Calculated properties

We ran DFT-PBEsol on Ti3W2Zn (P4/mmm) and found that its formation energy from the elements is -0.06 eV atom⁻¹.
When a neutral Se vacancy (V_Se) (site 8 of 8) in TaWMo2Se8 (Cm) (vs. pure elements, 24 atoms/cell) is calculated with r²SCAN+rVV10, the defect formation energy is 2.96 eV.
When a (110) slab of HgSb2 (thickness ~10 Å, P replacing the outermost Sb atoms) is calculated with hybrid DFT (HSE06), the calculated electronic band gap is 0.00 eV.
We ran MS-B86bl on LaY3N4 (Pm-3m) and found that its E_mix (ref. LaN and YN, both Fm-3m) is 68.22 meV per atom.
When the (110) face of IrRh3 (Pmmm) (8.8 Å thick) is calculated with SOGGA, the workfunction is 5.31 eV.
When the (10-10) face of ZrRh3Ge2 (P6_3/mmc) (7.3 Å thick) is calculated with vdW-DF3-opt1, the workfunction is 4.87 eV.
We ran DFT (LDA) on Mg2NiGa3 (Cmcm) and found that its D(E) averaged from about 0.4 eV below to about 0.4 eV above EF is 0.341 states/eV per atom.
We ran DFT (r2SCAN) on a neutral I vacancy (V_I) (site 1 of 2) in Y7CoI12 (R-3) (vs. pure elements, 40 atoms/cell) and found that its defect formation energy is 3.61 eV.
When Ti2FePd9 (P4/mmm) is calculated with DFT (r2SCAN), the length of lattice vector a is 3.884 angstrom and the cell parameter along the c axis is 11.66 angstrom.
We ran r²SCAN+SOC on the (100) face of Ag2Cu3 (P4/mmm) (9.8 Å thick) (remark: doubtful: it includes the strain energy of another functional's geometry) and found that its E_surf is 1.39 J/m².
We ran HSEsol on Pd replacing Pt (Pd_Pt) in Hf2V3Pt (R-3m) (1-in-4 replacement) and found that its D(E) averaged from about 0.4 eV below to about 0.4 eV above EF is 0.584 states/eV per atom.
When the (100) face of Fr4OCl2 (I4/mmm) (14.5 Å thick) is calculated with DFT-PBEsol, the EA is 1.78 eV.